Calculated properties

Q: What does PBEsol give for tetragonal HfCo3Zn2 (P4/mmm)?
A: The minimum optical phonon frequency ω_min at the Γ point (imaginary modes negative) is 99.35 cm^-1.